ωB97M-V/SMD//B3LYP-D4 with no outer waters run on [As(C3H3O4)(OH)2] in aqueous solution, trigonal pyramidal, singlet, ligand bound by 1 carboxyl O, protonated at carboxyl O; ligand, in any protonation state: malonate finished: IAO-derived charge on the arsenic atom = 1.42 e, intrinsic atomic orbital charge on the malonate ligand = -0.58 e, mean IAO partial charge on the OH ligands = -0.42 e, most positive H atomic charge (IAO) = 0.418 e
ωB97M-V/SMD//B3LYP-D4 with no outer waters run on [As(OH)3] in aqueous solution, TPY-3 geometry, singlet spin state finished: IAO-derived charge on the arsenic atom = 1.37 e, mean IAO partial charge on the OH ligands = -0.46 e, most positive H atomic charge (IAO) = 0.409 e
ωB97M-V/SMD//B3LYP-D4 with no outer waters run on [AsO2(OH)]2- in aqueous media, TPY-3 geometry, singlet spin state finished: IAO-derived charge on the arsenic atom = 1.13 e, IAO charge on the hydroxide ligand = -0.61 e, avg. O(oxo) IAO charge = -1.26 e, most positive H atomic charge (IAO) = 0.370 e
ωB97M-V/SMD//B3LYP-D4 with no outer waters run on aqueous [AsCl3], trigonal pyramidal, singlet finished: IAO-derived charge on the arsenic atom = 0.95 e, average net charge per Cl ligand from IAO population analysis = -0.32 e
ωB97M-V/SMD//B3LYP-D4 with no outer waters run on [AsCl4]− in water, distorted seesaw, singlet finished: IAO-derived charge on the arsenic atom = 0.92 e, average net charge per Cl ligand from IAO population analysis = -0.48 e
ωB97M-V/SMD//B3LYP-D4 with no outer waters run on [AsO2(HO2)2]− in water, distorted tetrahedral, singlet, ligand bound by 2 O, protonated at O ×2; ligand, in any protonation state: peroxide finished: IAO-derived charge on the arsenic atom = 2.09 e, mean intrinsic atomic orbital (IAO) charge per HO2 ligand = -0.49 e, avg. O(oxo) IAO charge = -1.06 e, most positive H atomic charge (IAO) = 0.425 e
ωB97M-V/SMD//B3LYP-D4 with no outer waters run on aqueous [AsO2(C2H3O2)(OH)]⁻, distorted tetrahedral, singlet, ligand bound by 1 carboxyl O; ligand, in any protonation state: acetate finished: IAO-derived charge on the arsenic atom = 2.10 e, intrinsic atomic orbital charge on the acetate ligand = -0.53 e, avg. O(oxo) IAO charge = -1.07 e, IAO charge on the hydroxide ligand = -0.43 e, most positive H atomic charge (IAO) = 0.424 e
ωB97M-V/SMD//B3LYP-D4 with no outer waters run on [As(C2O4)(OH)4]− in water, octahedral, singlet, ligand bound by 2 carboxyl O; ligand, in any protonation state: oxalate finished: IAO-derived charge on the arsenic atom = 2.11 e, intrinsic atomic orbital charge on the oxalate ligand = -1.28 e, mean IAO partial charge on the OH ligands = -0.46 e, most positive H atomic charge (IAO) = 0.412 e